First-principles data

hybrid DFT (HSE06) run on Ga2CrSbO8 [Cmmm] finished: calculated band gap = 1.39 eV
hybrid DFT (HSE06) run on AuYTe2 [Amm2, no. 38] finished: calculated band gap = 0.00 eV